Simulation summary

At the RPBE ΔSCF on r2SCAN+rVV10 geometries level, a Br atom (bonded to Ti) of intact adsorbed TiBr4 on O-covered Ir(111) (0.25 ML, fcc sites, 2×2) (at a coverage of 0.98/nm²) (remark: not checked against measurements; at best metastable, as a reacted form is lower; a bond of the surface opens) shows a core-level Br 3d5/2 binding-energy shift (relative to Br bonded to Ti in gaseous TiBr4, after adding the adsorbate-free surface's work function) of -2.00 eV. According to PBEsol ΔSCF on r2SCAN+rVV10 geometries, a Br atom (bonded to Hf; one of 2 alike) of intact adsorbed HfBr4 on monoclinic ZrO2(-111) hydroxylated to 4.5 bridged OH groups/nm² (at a coverage of 0.75/nm²) (remark: not checked against measurements; a bond of the surface opens) has a core-level Br 3d5/2 binding-energy shift (relative to Br bonded to Hf in gaseous HfBr4) of -2.95 eV. At the r2SCAN ΔSCF on r2SCAN+rVV10 geometries level, a Br atom (in Br3Ti; bonded to Ti; accepting an H bond from O) of the adsorbed product of the step O-H* + TiBr4 → O-TiBr3* + HBr on hydroxylated anatase TiO2(001) at a terminal OH coverage of 4.7 nm⁻² (at a coverage of 0.78/nm²) (remark: not checked against measurements; the real surface's full reconstruction is left out; the product may have lower forms) shows a core-level Br 3d5/2 binding-energy shift (relative to Br bonded to Ti in gaseous TiBr4) of -1.46 eV, an initial-state part of the Br 3d5/2 shift (relative to Br bonded to Ti in gaseous TiBr4) of -0.41 eV and a final-state (screening) part of the Br 3d5/2 shift (relative to Br bonded to Ti in gaseous TiBr4) of -1.05 eV. At the PBEsol ΔSCF on r2SCAN+rVV10 geometries level, a Br atom (bonded to 2 La of the surface; accepting an H bond from O) of reacted HBr (split into Br (on La) and H (on O)) on clean hexagonal La2O3(0001) (at a coverage of 0.83/nm²) (remark: not checked against measurements; other products may be lower; a little less sure, as it converged slowly) shows a core-level Br 3d5/2 binding-energy shift (relative to Br bonded to H in gaseous HBr) of -4.42 eV.